First-principles data

| Compound | Symmetry | Method | Remark | Highest zone-center phonon frequency [cm⁻¹] |
|---|---|---|---|---|
| P1 Rh1 Se1 | P213, #198 | r²SCAN | without LO-TO splitting | 395 |
| Sr2ScAsO6 | Fm-3m | r²SCAN | without LO-TO splitting | 813 |
| orthorhombic perovskite NaMgF3 | - | r²SCAN | without LO-TO splitting | 500 |
| Ac1 Ba2 Cl1 N2 | Cm, #8 | r2SCAN+rVV10 | without LO-TO splitting | 446 |
| RbAgO | I4/mmm | r²SCAN | without LO-TO splitting | 500 |
| NaOH·H2O | Cc, #9 | r²SCAN | without LO-TO splitting | 3762 |
| TaO2F | Pmma | HSE | without LO-TO splitting | 988 |
| (C4H5O2N3)(NH3) | P1 | HSE06+D3 | without LO-TO splitting | 3615 |